Computed values

Formula & Symmetry & Theory & Shear modulus [GPa] & Tensile modulus [GPa] \\
\hline
Nb2TiC2 & C2/c & PBEsol & 108 & 279 \\
Ga4SiS4 & Pa-3 & r²SCAN & 34 & 82 \\